compound & symmetry & method & mean polar LO phonon energy [meV] \\
\hline
ZrOSe & P2_13 & DFT (r2SCAN) & 51 \\
Al3Ba3P5 & R-3c & r2SCAN+rVV10 and r2SCAN & 28 \\
Bi4PbTe7 & P-3m1 & r2SCAN+rVV10 and r2SCAN & 15 \\
BiP3O9 & C222_1 & DFT (r2SCAN) & 48 \\
In2MgCu2S5 & Cm & DFT (r2SCAN) & 36 \\
AgPS & Pnma & DFT (r2SCAN) & 19 \\
Bi2MgCa2 & Cmc2_1 & r2SCAN+rVV10 and r2SCAN & 20 \\
Al2ZnO4 spinel & Fd-3m & DFT (r2SCAN) & 93 \\
Ag4SiO4 & P42/n & DFT (r2SCAN) & 35 \\
PdMgBi2O6 & P2_1/c & DFT (r2SCAN) & 47 \\
TaTeO5 & P1 & DFT (r2SCAN) & 72 \\
Ba3In2P4 & C2/c & r2SCAN+rVV10 and r2SCAN & 27 \\